First-principles data

Compound  Symmetry  Case  Method  Remark  Magnetization M [μ_B/atom]
YbFe2Ge2  I4/mmm  collinear AFM, moments changing sign from one (001) plane to the next  r²SCAN+rVV10  -  0.00
Mn5Te4  I4/m  ferromagnetic order  PBEsol  doubtful: it relaxed to a cell whose proportions differ from the given one's by over 8%  1.00
Cs2NiBr5  P4/mmm  -  WC  -  0.00
MgMnFe2N  P4/mmm  -  LAK  doubtful: it relaxed to a cell whose proportions differ from the given one's by over 8%  1.68
FePdAs  P4/nmm  constrained to the FePdP lattice  r²SCAN+SOC  -  0.40
MnTeS2  R-3m  under biaxial strain of +1% in the (0001) plane  r²SCAN-L  -  0.52
IrCo3CuAl3  P4mm  -  r2SCAN  -  0.53
HMnOF  Cmc21  -  r2SCAN  -  0.00
CoAu5  C2/m  -  LDA  -  0.29
UPdAs2  P4/nmm  -  HSE12s  -  0.44
CeIn2  Cmmm  -  PBEsol  -  0.00
NaRuBiSbO6  R3  +2.4% biaxial strain in the (0001) plane, other dimensions held  HSE06  -  0.10
WV2O6  P42/mnm  +0.75% uniaxial strain along [100]  PBEsol  -  0.39
Cr3GaHfSe8  R3m  two-up, one-down spin sequence  HSE06  -  0.23
TiTaCoSi2  I-4m2  -  PBEsol  -  0.34
β-RbCrCl3  -  -  MS-B86bl  -  0.80